YGa2Si in P4/mmm, no. 123 was studied in r²SCAN, where its Si 3p electron count per atom (filled states) equals 2.6 and its centroid of the occupied Si 3p PDOS (EF = 0) equals -3.15 eV.